cubic LiRuInSn (space group No. 216) / a learned potential, on a structure that the potential relaxed and DFT didn't / volume of the MLFF-optimized structure without DFT optimization: 16.64 Å^3/atom / energy of formation ΔE_f from a machine-learned interatomic potential at the geometry optimized with that potential rather than DFT: -0.217 eV per atom / MLIP energy above competing phases (MLIP-relaxed structure, no DFT relaxation): 67 meV per atom
cubic La₃As₄ (space group No. 220) / DFT-PBEsol / V/N: 25.4 Å^3/atom